rev-vdW-DF2 gives Mo(CO)6 on the Si-terminated (112) surface of tetragonal MoSi2 bearing 4.8 CH3 species per nm² (lateral cell area: 1.65 nm²) (remark: this method missed its lab check on clean surfaces) an Ead (negative = bound) of -0.32 eV.
r2SCAN+rVV10 predicts that Si2H6 on pristine hexagonal wurtzite ZnO(10-10) (coverage 0.75 × 10¹⁴ cm⁻², molecular state) (remark: not checked against measurements; at best metastable, as a reacted form is lower in r2SCAN+rVV10) has an energy of adsorption, negative when adsorption is favorable of -0.84 eV.